At the r2SCAN+rVV10 level, P-62m TaN(10-10) on Cm ScAl3N4(010) [wurtzite (11-20)] shows a shortest film–substrate distance of 1.91 angstrom and an interfacial dipole energy of 1.15 eV. At the r2SCAN+rVV10 level, HfTe2(0001) on top of LiAlSi(110) shows a shortest film–substrate distance of 2.90 angstrom and an interfacial dipole energy of 0.78 eV. At the r2SCAN+rVV10 level, Co2Si(001) on top of MgPdF6(01-12) shows a shortest film–substrate distance of 1.61 angstrom and an interfacial dipole energy of -2.98 eV. At the r2SCAN+rVV10 level, CoSn2(101) on top of In4Sn3O12(01-1) shows a shortest film–substrate distance of 2.02 angstrom and an interfacial dipole energy of -0.75 eV.